First-principles data

With hybrid DFT (HSE06), we obtain for a nickel substitutional on aluminum (Ni$_\text{Al}$) in w-AlN (charge -2, spin 1/2, about Cs symmetry, nucleus: Al with 4 N at 1.83 to 1.91 Å, 3.1 Å from the atom with the most spin, mean of 2 alike) a ²⁷Al C$_Q$ of -5.50 MHz, a η$_Q$ of 0.09, a net unpaired spin inside the atomic Voronoi polyhedron of 0.003 electrons and a d contribution to the site's PAW-sphere spin magnetisation of 0.001 electrons.